Calculated properties

Task: estimate the HSE06 (relaxed in HSE06) result for O at an interstitial site in amorphous Ga-Zn oxide (Ga:Zn = 5:1 at. ratio) (average over sites) (remark: a learned potential made the glass; not checked against measurements, and a related check on crystals missed).
Answer: correlation energy U including structural relaxation -0.73 eV

Task: estimate the r2SCAN+rVV10 result for the band of the Al-O stretch of O bonded to Al and Mo (mixed with the antisymmetric Al-O stretch of O bonded to three Al; one mode per cell) at the reacting site after the step MoO2Cl2 → MoOCl2* + O* on bare Al(111) (1.1 nm² cell) (remark: not checked against measurements; the product may have lower forms).
Answer: IR intensity per cell with the field normal to the surface 0.0 km/mol

Q: What does hybrid DFT (HSE06) give for Ge_Ga-Zn_Ga in β-gallium oxide (charge +1, spin 1/2, on the Ga site with 4 O at a mean 1.84 Å and the Ga site with 4 O at a mean 1.84 Å, about C1 symmetry, nucleus: O with 3 Ga at 1.87 to 2.02 Å, 2.41 Å from the atom with the most spin)?
A: The p-projected spin magnetization within the atom's PAW sphere is 0.199 electrons.

Task: estimate the HSE06 on r2SCAN geometries result for an O atom (bonded to 2 In and 2 Ga; to 2 In and 1 Ga without the defect; 3.02 Å from the defect) at an O vacancy (charge +2; the missing O was bonded to 1 In and 2 Ga; nearest metals Ga at 2.1 Å, Ga at 2.2 Å, In at 2.9 Å, In at 3.3 Å and Ga at 3.4 Å) in a-In-Ga-O (cation ratio In:Ga = 1:2) (remark: such values missed their lab check; a learned potential made the glass).
Answer: ¹⁷O quadrupolar coupling constant C_Q 2.00 MHz

Task: estimate the ωB97M-V with measured sublimation enthalpies result for the reaction Ir(hfac)(CO)2(g) + chd(g) → Ir(s) + 7/6 C6H6(g) + 2 CF3CHO(g) + 2 CO(g) (chd: 1,3-cyclohexadiene, hfac: hexafluoroacetylacetonate) (remark: this method missed its lab check).
Answer: enthalpy change of the reaction at 298 K 0.94 eV

Q: What does hybrid DFT (HSE06) give for La on Zr's site next to W on Hf's site in HfZrO4 (Pc) (polar orthorhombic phase, Hf and Zr in alternate (001) planes, charge 0, spin 1/2, about C1 symmetry, nucleus: Zr with 7 O at 2.03 to 2.26 Å, 3.46 Å from the atom with the most spin) (remark: not checked against measurements)?
A: The e²qQ/h (⁹¹Zr) is 24.4 MHz and the quadrupole asymmetry parameter is 0.26.

Q: What does r2SCAN+rVV10 give for polar orthorhombic (Pca21) Hf0.5Zr0.5O2 ((011) thin film under -2% biaxial strain, one quasirandom Hf16Zr16O64 supercell)?
A: The ⟨δ_polar⟩ of the anions from fluorite sites is 0.296 Å.

Q: What does optB88-vdW//rev-vdW-DF2 give for the reaction RuOF4* + Si* → RuOF3* + SiF* on Ru(0001) precovered with 11.8 Si per nm² (cell cross-section 1.02 nm^2) (remark: the same calculation in rev-vdW-DF2 missed its lab check on clean surfaces' barriers; the surface itself rearranges; an adsorbed state may be short-lived; it may split as it lands; the layer has a lower arrangement that the search missed; the barrier may be too high, as the path starts above the reactants' lowest state; the layer rearranges into a higher form than its reference, and a lower one may exist; only an estimate, as no saddle converged)?
A: The Ea relative to separately adsorbed reactants is 1.58 eV.

Task: estimate the r2SCAN+rVV10 result for a freestanding (001)-oriented monoclinic ZrO2 (P21/c) thin film with a thickness of 6 cation layers (2×1 cell, bare, 2 La on Zr sites and 1 O vacancy per 54 Å² cell, dopants in the middle layers) (remark: not checked against measurements; the doped film is only metastable).
Answer: site-averaged lanthanum effective coordination number 7.15, mean distance from La to its bonded neighbours 2.452 Å, average Bader charge on the lanthanum atoms 2.17 e, distance between the two closest La atoms 5.01 Å, distance from the O vacancy to the nearest La atom 2.22 Å and bond-vector change averaged over bonds far from the dopants 0.15 Å

Task: estimate the r2SCAN on r2SCAN+rVV10 geometries result for the adsorbed product of the step Si-H* + SiH3(NiPr2) → Si-SiH3* + HNiPr2 on Si(110), with one H on each top Si atom (coverage 0.80 per nm²) (remark: the product may have lower forms).
Answer: ΔE_vac (adsorbate-covered minus adsorbate-free surface) 0.03 eV

Q: What does hybrid DFT (HSE06) give for La_Al-Y_Al in alpha-alumina (R-3c) (charge +2, spin 1, about C1 symmetry, nucleus: O with 3 Al at 1.88 to 1.97 Å, 1 O at 2.14 Å and 1 Y at 2.52 Å, 7.27 Å from the atom with the most spin)?
A: The p-projected spin magnetization within the atom's PAW sphere is 0.435 electrons.

Task: estimate the HSE06 on r2SCAN geometries result for an In atom (bonded to 6 O at 2.11 to 2.38 Å) (the lower in coupling of 2 such) in a-In–Ga–Zn–O with cation ratio In:Ga:Zn = 1:2:1 (quenched, defect-free, sample ID 7) (remark: such values missed their lab check, which had only other elements; a learned potential made the glass).
Answer: ¹¹⁵In C_Q 147 MHz